Simulation summary

Ba$_{15}$GdMnSc$_{15}$O$_{40}$ in P1 by DFT (r2SCAN) => calculated density 5.34 g/cm^3, energy above the convex hull of competing phases 39 meV/atom, crystal binding energy relative to isolated atoms 6.32 eV per atom
CaAlTaO$_{5}$ in P2$_{1}$/c by DFT (r2SCAN) => calculated density 5.41 g/cm^3, energy above the convex hull of competing phases 6 meV/atom, crystal binding energy relative to isolated atoms 6.78 eV per atom
W$_{3}$IrC$_{2}$ in P-6m2 by DFT (r2SCAN) => calculated density 17.72 g/cm^3, energy above the convex hull of competing phases 48 meV/atom, crystal binding energy relative to isolated atoms 7.88 eV per atom, density of states at the Fermi energy 0.24 per eV per atom
BeSe in R3m by DFT (r2SCAN) => calculated density 4.24 g/cm^3, energy above the convex hull of competing phases 6 meV/atom, crystal binding energy relative to isolated atoms 4.10 eV per atom; vs expt.: BeSe (F-43m): cohesive energy 725 kJ/mol, or 3.76 eV per atom (heats of formation); BeSe (sphalerite, F-43m): density 4.315 g/cm³